DFT results

the surface reaction SiI2N(CH3)2_ads → N(CH3)2_ads + SiI2_ads on TaSi2(10-12), Si termination was studied in optB88-vdW//rev-vdW-DF2 (remark: the same calculation in rev-vdW-DF2 missed its lab check), where its ETS − EIS, with the adsorbed reactant as initial state equals 0.61 eV.
Within optB88-vdW//rev-vdW-DF2, H loss from adsorbed HCOOH to give HCOO* and H* on Rh(111) after preadsorption of 1.9 C5H5 per nm² (surface cell area 1.57 nm²) (remark: the same calculation in rev-vdW-DF2 missed its lab check on clean surfaces' barriers; an adsorbed state may be short-lived) is found to have an ETS − EIS, with the adsorbed reactant as initial state of 0.22 eV.
Ti(NH)I* → Ti(NH)* + I* on N/Ti-terminated TiN(100) was studied in r2SCAN+rVV10//rev-vdW-DF2 (remark: the same calculation in rev-vdW-DF2 missed its lab check; the top lies below the separated reactants or products), where its ETS − EIS, with the adsorbed reactant as initial state equals 1.39 eV.
Within optB88-vdW//rev-vdW-DF2, the surface reaction HI(ads) → H(ads) + I(ads) on Al-terminated Al3Ti(110) (remark: the same calculation in rev-vdW-DF2 missed its lab check; the saddle has no imaginary mode on a rigid slab; the top lies below the separated reactants or products) is found to have an ETS − EIS, with the adsorbed reactant as initial state of -0.01 eV and a transition-state energy referenced to the vapour-phase reactant of -0.35 eV.
the reaction TiCpCl3* → TiCl3* + (Cp)* on Si-terminated C54-TiSi2(111) precovered with 8.8 Cl per nm² (surface cell area 1.36 nm²) was studied in optB88-vdW//rev-vdW-DF2 (remark: the same calculation in rev-vdW-DF2 missed its lab check on clean surfaces' barriers; the surface itself rearranges; the layer rearranges into a lower form than its reference; counts from the reactant's rearranged layer; the top may be too high, as its layer is in a higher form than the reactant's; the search may have missed a lower arrangement of the layer; may include a further rebuilding of the surface; a lower path may have been missed; only an estimate, as no saddle converged), where its ETS − EIS, with the adsorbed reactant as initial state equals 3.92 eV.
c-[C(CH(CH3)2)CH2CH2CH(CH3)CHCH]* → c-[C(CH(CH3)2)CH2CH2C(CH3)CHCH]* + H* on Ru(10-15) was studied in RPBE//rev-vdW-DF2, where its ETS − EIS, with the adsorbed reactant as initial state equals 0.32 eV.
the reaction COOH* → CO2* + H* on Cu(111) was studied in r2SCAN+rVV10//rev-vdW-DF2 (remark: the same calculation in rev-vdW-DF2 missed its lab check), where its ETS − EIS, with the adsorbed reactant as initial state equals 1.32 eV.
the reaction Ni(EtCp)* → Ni(cyclo[C(CHCH3)CHCHCHCH])* + H* on Ni/Si-terminated NiSi(111) was studied in RPBE//rev-vdW-DF2 (remark: the barrier may be too low, as DFT didn't follow the whole path), where its ETS − EIS, with the adsorbed reactant as initial state equals 0.73 eV.
Within r2SCAN+rVV10//rev-vdW-DF2, the surface reaction SiF3CH3_ads → SiF2CH3_ads + F_ads on single-crystal Ir(111) (remark: the same calculation in rev-vdW-DF2 missed its lab check) is found to have an ETS − EIS, with the adsorbed reactant as initial state of 1.03 eV and a transition-state energy referenced to the vapour-phase reactant of 0.60 eV.
cleavage of hydrogen from surface-bound CH3C(CH2)N, with CH2C(CH2)N and H both staying adsorbed, on NiSi2(111) terminated by silicon was studied in r2SCAN+rVV10//rev-vdW-DF2 (remark: the same calculation in rev-vdW-DF2 missed its lab check), where its ETS − EIS, with the adsorbed reactant as initial state equals 1.05 eV.
the reaction Mo(HN(CH3)2)(N(CH3)2)2(NH)* → Mo(N(CH3)2)2(NH)* + HN(CH3)2* on Mo/N-terminated β-Mo2N(001) was studied in RPBE//rev-vdW-DF2 (remark: the barrier may be too low, as DFT didn't follow the whole path), where its ETS − EIS, with the adsorbed reactant as initial state equals 0.50 eV.
Within RPBE//rev-vdW-DF2, the reaction Al(CH3)2F* → Al(CH3)2* + F* on W(110) (remark: a bond is so stretched that an adsorbate may be little more than its pieces) is found to have an ETS − EIS, with the adsorbed reactant as initial state of 0.46 eV.
the reaction NH3* → NH2* + H* on Si-terminated TiSi(210) (axes b < c < a) was studied in r2SCAN+rVV10//rev-vdW-DF2 (remark: the same calculation in rev-vdW-DF2 missed its lab check), where its ETS − EIS, with the adsorbed reactant as initial state equals 1.37 eV and its transition-state energy referenced to the vapour-phase reactant equals 0.08 eV.
the reaction Co(CH3N(CH3)CH2CHN(CH3)CH3)Cl* → Co(CH3N(CH3)CH2CHN(CH3)CH3)* + Cl* on Co(0001) was studied in r2SCAN+rVV10//rev-vdW-DF2 (remark: the same calculation in rev-vdW-DF2 missed its lab check; its magnetic state may differ from rev-vdW-DF2's), where its ETS − EIS, with the adsorbed reactant as initial state equals 0.17 eV.
the reaction cyclo[C(CH2CH3)CH2CH2CHCH]* → EtCpH* + H* on Al-terminated RuAl(100) (EtCpH: 1-ethylcyclopentadiene) was studied in optB88-vdW//rev-vdW-DF2 (remark: the same calculation in rev-vdW-DF2 missed its lab check), where its ETS − EIS, with the adsorbed reactant as initial state equals 1.31 eV.
Within rev-vdW-DF2, the surface reaction Mo(C2H5)F4_ads → Mo(C2H4)F4_ads + H_ads on single-crystal Mo(110) (remark: this method missed its lab check) is found to have an ETS − EIS, with the adsorbed reactant as initial state of 0.51 eV.
the formation of Al(N(CH3)2)* and F* from Al(N(CH3)2)F* on the RhAl(110) surface terminated by aluminum and rhodium was studied in optB88-vdW//rev-vdW-DF2 (remark: the same calculation in rev-vdW-DF2 missed its lab check), where its ETS − EIS, with the adsorbed reactant as initial state equals 1.11 eV.
Within rev-vdW-DF2, Ta(NH2)Cl2* → TaCl2* + NH2* on the N-terminated ε-TaN(10-11) surface (remark: this method missed its lab check) is found to have an ETS − EIS, with the adsorbed reactant as initial state of 0.70 eV.
Within RPBE//rev-vdW-DF2, the ligand dissociation step *Al(N(CH3)2)3 → *Al(N(CH3)2)2 + *N(CH3)2 over the Al–Ni-terminated NiAl (110) facet is found to have an ETS − EIS, with the adsorbed reactant as initial state of 0.64 eV and a transition-state energy referenced to the vapour-phase reactant of -0.11 eV.
the reaction Al(C2H5)(Cp)* → Al(Cp)* + C2H5* on Al-terminated γ-TiAl(110) was studied in RPBE//rev-vdW-DF2 (remark: the saddle has no imaginary mode on a rigid slab), where its ETS − EIS, with the adsorbed reactant as initial state equals 0.03 eV.
the reaction COOH* → CO2* + H* on Al/Co-terminated CoAl(110) was studied in optB88-vdW//rev-vdW-DF2 (remark: the same calculation in rev-vdW-DF2 missed its lab check), where its ETS − EIS, with the adsorbed reactant as initial state equals 1.04 eV.
the surface reaction NO(ads) → N(ads) + O(ads) on Si-terminated CoSi2(111) was studied in r2SCAN+rVV10//rev-vdW-DF2 (remark: the same calculation in rev-vdW-DF2 missed its lab check), where its ETS − EIS, with the adsorbed reactant as initial state equals 0.45 eV.
CHCHCHCHCH* → CHCHCHCCH* + H* on Co/Si-terminated CoSi(100) was studied in r2SCAN+rVV10//rev-vdW-DF2 (remark: the same calculation in rev-vdW-DF2 missed its lab check; the slab's lower magnetic state isn't used), where its ETS − EIS, with the adsorbed reactant as initial state equals 0.89 eV.
Within optB88-vdW//rev-vdW-DF2, the reaction CH3NCH* → CH2NCH* + H* on Si-terminated IrSi(011) (axes b < a < c) (remark: the same calculation in rev-vdW-DF2 missed its lab check) is found to have an ETS − EIS, with the adsorbed reactant as initial state of 1.31 eV.